DFT results

## Ag6GeO8S (space group I4_1/amd, No. 141), negative charge carriers (e⁻)
HSE06 + SOC results
Seebeck coefficient S at T = 300 K and doping concentration 1e+18 cm⁻³: -429 uV/K
Seebeck coefficient S at T = 300 K and doping concentration 1e+19 cm⁻³: -236 uV/K
Seebeck coefficient S at T = 300 K and doping concentration 1e+20 cm⁻³: -79 uV/K

## AlInAg2Se4 (space group I-4, No. 82), p-type transport
r2SCAN + SOC results
remark: The undoped crystal's own electrons and holes change the coefficient by 10 μV/K or more up to 10¹⁸ per cm³ at 900 K, and the second set's often at heavier doping and lower temperature too. Those values hang on the gap, and on giving electrons and holes the same relaxation time. r2SCAN usually makes a gap too narrow. HSE06 gives these bands a gap of 1.57 eV
Seebeck coefficient S at T = 300 K and doping concentration 1e+18 cm⁻³: 540 uV/K
Seebeck coefficient S at T = 300 K and doping concentration 1e+19 cm⁻³: 347 uV/K
Seebeck coefficient S at T = 300 K and doping concentration 1e+20 cm⁻³: 187 uV/K
Seebeck coefficient S at T = 300 K and doping concentration 1e+21 cm⁻³: 87 uV/K

## GaInZnSe2S2 (space group P1, No. 1), negative charge carriers (e⁻)
r2SCAN + SOC results
Seebeck coefficient S at T = 300 K and doping concentration 1e+18 cm⁻³: -290 uV/K
Seebeck coefficient S at T = 300 K and doping concentration 1e+19 cm⁻³: -119 uV/K
Seebeck coefficient S at T = 300 K and doping concentration 1e+20 cm⁻³: -32 uV/K

## Mo3Te2Se2S2 (space group P3m1, No. 156), p-type transport
r2SCAN + SOC results
remark: The undoped crystal's own electrons and holes change the coefficient by 10 μV/K or more up to 10²⁰ per cm³ at 300 K, up to 10²¹ at 600 K and up to 10²¹ at 900 K, and the second set's often at heavier doping and lower temperature too. Those values hang on the overlap, and on giving electrons and holes the same relaxation time. r2SCAN can close a real gap. HSE06 gives these bands no gap
Seebeck coefficient S at T = 300 K and doping concentration 1e+18 cm⁻³: 24 uV/K
Seebeck coefficient S at T = 300 K and doping concentration 1e+19 cm⁻³: 27 uV/K
Seebeck coefficient S at T = 300 K and doping concentration 1e+20 cm⁻³: 48 uV/K
Seebeck coefficient S at T = 300 K and doping concentration 1e+21 cm⁻³: 28 uV/K

## HfSc2MgO6 (space group R3, No. 146), p-type transport
r2SCAN + SOC results
remark: The holes are so heavy that they may hop rather than move in bands, which the calculation assumes
Seebeck coefficient S at T = 300 K and doping concentration 1e+18 cm⁻³: 828 uV/K
Seebeck coefficient S at T = 300 K and doping concentration 1e+19 cm⁻³: 630 uV/K
Seebeck coefficient S at T = 300 K and doping concentration 1e+20 cm⁻³: 432 uV/K
Seebeck coefficient S at T = 300 K and doping concentration 1e+21 cm⁻³: 238 uV/K

## Ba3Se2S (space group Immm), electrons
HSE06 + SOC results
Seebeck coefficient S at T = 300 K and doping concentration 1e+18 cm⁻³: -496 uV/K
Seebeck coefficient S at T = 300 K and doping concentration 1e+19 cm⁻³: -301 uV/K
Seebeck coefficient S at T = 300 K and doping concentration 1e+20 cm⁻³: -126 uV/K
Seebeck coefficient S at T = 300 K and doping concentration 1e+21 cm⁻³: -31 uV/K

## AuHoGe (space group P6_3mc, No. 186), negative charge carriers (e⁻)
r2SCAN + SOC results
remark: The undoped crystal's own electrons and holes change the coefficient by 10 μV/K or more up to 10²¹ per cm³ at 300 K, up to 10²¹ at 600 K and up to 10²¹ at 900 K, and the second set's often at heavier doping and lower temperature too. Those values hang on the overlap, and on giving electrons and holes the same relaxation time. r2SCAN can close a real gap. In the DFT code and without spin-orbit coupling, HSE06 gives these bands no gap
Seebeck coefficient S at T = 300 K and doping concentration 1e+18 cm⁻³: -35 uV/K
Seebeck coefficient S at T = 300 K and doping concentration 1e+19 cm⁻³: -36 uV/K
Seebeck coefficient S at T = 300 K and doping concentration 1e+20 cm⁻³: -49 uV/K
Seebeck coefficient S at T = 300 K and doping concentration 1e+21 cm⁻³: -69 uV/K

## In2Ca2S5 (space group P-3m1, No. 164), p-type transport
r2SCAN + SOC results
remark: The undoped crystal's own electrons and holes change the coefficient by 10 μV/K or more up to 10¹⁸ per cm³ at 900 K, and the second set's often at heavier doping and lower temperature too. Those values hang on the gap, and on giving electrons and holes the same relaxation time. r2SCAN usually makes a gap too narrow. HSE06 gives these bands a gap of 1.64 eV
Seebeck coefficient S at T = 300 K and doping concentration 1e+18 cm⁻³: 537 uV/K
Seebeck coefficient S at T = 300 K and doping concentration 1e+19 cm⁻³: 341 uV/K
Seebeck coefficient S at T = 300 K and doping concentration 1e+20 cm⁻³: 168 uV/K
Seebeck coefficient S at T = 300 K and doping concentration 1e+21 cm⁻³: 35 uV/K